I6MgRbSb in P312
functional: PET-OMat-S (machine-learned potential)
wavenumber of the lowest-lying optical phonon at the Brillouin zone centre (negative if imaginary): 23.59 cm^-1

Ge2HfO8Si in C2/m
functional: SOGGA11-X
calculated minimum direct band gap: 6.616 eV

Hf2OSe in P63/mmc
functional: HSE12s+SOC
calculated band gap: 0.0 eV

Ge2HfPt in P4/nmm
functional: LDA
formation enthalpy: -0.6 eV per atom

zinc-blende BeS in F-43m, -1% biaxial strain in the (110) plane
functional: sX-LDA
remark: without LO-TO splitting
highest-frequency Γ mode without LO–TO splitting: 613 cm^-1

BiInO2Y6 in Fm-3m
functional: AM05
DOS near EF (about ±0.4 eV): 0.825 states/eV per atom
enthalpy of mixing ΔH_mix from the Pm-3m end members Y3InO and Y3BiO: 2.828 meV per atom

As4Ca3Cu2Mg2 in P-3m1
functional: PET-OMat-S (machine-learned potential)
formation enthalpy: -0.9 eV per atom

BaBr6K2Mn in P-3m1
functional: SCAN+rVV10
net magnetic moment μ: 0.5 μB/atom

CaAg2La in Fm-3m, on the lattice of CaMg2La
functional: HISS
calculated band gap: 0.0 eV

As2Ga2In5P5 in R3m, 2 GPa
functional: r2SCAN+D3(BJ)-ATM
average volume per atom: 24 Å³/atom

C5Sn3 in P-43m
functional: r²SCAN
formation enthalpy: 1.2 eV per atom

Al3B2As5 in Imm2
functional: GGA-PBEsol
wavenumber of the lowest-lying optical phonon at the Brillouin zone centre (negative if imaginary): 71.72 cm^-1